First-principles data

When VSn2PtS8 (P-3m1) is calculated with r2SCAN+rVV10, the theoretical VBM–CBM gap is 0.00 eV.

When hexagonal MnFeGe (P63/mmc, #194) (at 6 GPa) is calculated with PBEsol+SOC, the theoretical VBM–CBM gap is 0.00 eV.

When monoclinic InSbTe2 (C2/m, #12) is calculated with sX-LDA, the theoretical VBM–CBM gap is 0.48 eV.

We ran HSE06 on tetragonal ScMnAsO (P4/nmm, #129) (spins parallel) and found that its theoretical VBM–CBM gap is 0.00 eV.

When rhombohedral Sc4IrNi2Zn (R-3m, #166) is calculated with BEEF-vdW, the theoretical VBM–CBM gap is 0.00 eV.

When tetragonal Na2CdSiS4 (I-42m, #121) is calculated with HSE06, the theoretical VBM–CBM gap is 2.92 eV.

When trigonal ordered Sn0.5Si0.5O2 (P312, #149) (+3% biaxial strain in the (0001) plane) is calculated with HSE06, the theoretical VBM–CBM gap is 3.84 eV.

When triclinic RbGaBr6 (P1, #1) is calculated with SCAN, the theoretical VBM–CBM gap is 2.53 eV.